1. Ba₂CdAsBi (100) (space group Cmc2₁, orthorhombic), 7.1 Å thick: HSE06 theoretical lowest direct bandgap 0.623 eV